Calculated properties

Task: estimate the r2SCAN meta-GGA result for ScSbO4 (space group Cmmm).
Answer: electrons per atom (filled shells, Sc 3d) 1.1, band centre from the valence band top (filled shells, Sc 3d) -2.84 eV, electrons per atom (filled shells, Sb 5s) 0.7, band centre from the valence band top (filled shells, Sb 5s) -8.13 eV, electrons per atom (filled shells, Sb 5p) 1.1 and band centre from the valence band top (filled shells, Sb 5p) -4.80 eV

Q: What does r2SCAN meta-GGA give for Y(IO3)3 (space group P2_1/c)?
A: The formation energy is -1.06 eV per atom.

Task: estimate the r2SCAN meta-GGA result for K2Hg7 (space group P-3m1).
Answer: mean Bader basin volume (K) 21.9 Å³ and mean Bader basin volume (Hg) 31.6 Å³

Q: What does r2SCAN+U give for CoGa2TeO8 (space group Cmmm)?
A: The mean electron effective mass is 11.00 electron masses.